[DFT-PBE] L21 SnCo₂V: net magnetization = 0.75 μ_B/atom; vs observed: saturation moment per atom = 0.3 μB (L2_1)
[PET-OMAD-S (machine-learned potential)] ZnCd₂SeTe₂ in P3m1: Hill shear modulus = 16.25 GPa, polycrystalline Young's modulus (Hill) = 43.55 GPa, stiffness matrix element C11 = 68.25 GPa, stiffness matrix element C12 = 32.84 GPa, stiffness matrix element C13 = 30.95 GPa, stiffness matrix element C33 = 82.69 GPa
[PET-OMat-S (machine-learned potential)] iridium platinum nickel germanide Ir₂PtNiGe₄ in Pm: Hill shear modulus = 67.37 GPa, polycrystalline Young's modulus (Hill) = 176.2 GPa, polycrystalline Poisson's ratio ν (Hill average) = 0.308, longitudinal acoustic velocity (polycrystalline average) = 4.440 km s⁻¹, isotropic aggregate V_S = 2.340 km s⁻¹, Debye temperature from elastic wave velocities = 311.3 K
[rSCAN] β-zinc pyrovanadate in C2/m: electron effective mass m* = 1.43 m₀